Task: estimate the HSE06 result for a P dopant on an Al site in wurtzite aluminium nitride (charge -1, spin 1/2, about Cs symmetry, nucleus: Al with 4 N at 1.87 to 1.90 Å, 6.63 Å from the atom with the most spin, mean of 2 alike) (remark: this charge is never the stable one; rough, as it's sensitive to the k-mesh; the isotropic part lacks core polarization).
Answer: smallest-magnitude principal value of the ²⁷Al hyperfine tensor 6.23 MHz, aluminum-27 A-tensor principal value ranked second by magnitude 6.52 MHz and largest-magnitude principal component of A(²⁷Al) 7.04 MHz